formula, space group, system, method, lowest optical phonon at the zone centre (negative if imaginary) [cm⁻¹], mean electronic relative permittivity, long-wavelength refractive index (mean over directions)
Mg3Cd3Se2Te4, P3m1, -1% biaxial strain in the (0001) plane, r²SCAN, 20.35, 5.851, 2.419